Calculated properties

Calculations on the reaction [C4H9S]* + Ru(acac)3 → acac* + [C4H9S]Ru(acac)2 (Ru(acac)3 = tris(acetylacetonato)ruthenium) at a full inhibitor layer of butanethiol (bound by BuSH → C4H9S* + ½ H2; 5.7 per nm²) on bare Ru(0001) (1.57 nm² cell) with rev-vdW-DF2//r²SCAN+rVV10 (remark: not checked against measurements; a surface atom is drawn up, over an unknown barrier; an inhibitor lifts off the surface, over an unknown barrier; includes a rearrangement of the surface; its electronic state is in doubt; the top may be a constrained point on the way into the layer) yield a transition-state energy (relative to the separated reactants) of 6.90 eV.
Calculations on the reaction O-[C3H9Si]* + InCp → O-In* + [C3H9Si]C5H5 (InCp = (cyclopentadienyl)indium) at a full inhibitor layer of (dimethylamino)trimethylsilane (bound by SiMe3(NMe2) + H* → SiC3H9* + C2H7N; 2.5 per nm²), less one molecule per cell, on amorphous HfO₂ with 6.7 OH/nm² (1.19 nm² supercell) with ωB97M-V//r²SCAN+rVV10 (remark: not checked against measurements; one patch of a glass that a learned potential made) yield a transition-state energy (relative to the separated reactants) of 1.96 eV, an activation barrier (from the adsorbed state) of 2.81 eV, a reaction energy (from the separated reactants to the adsorbed products) of 0.96 eV and a reaction energy (from the separated reactants to the separated products) of 1.60 eV.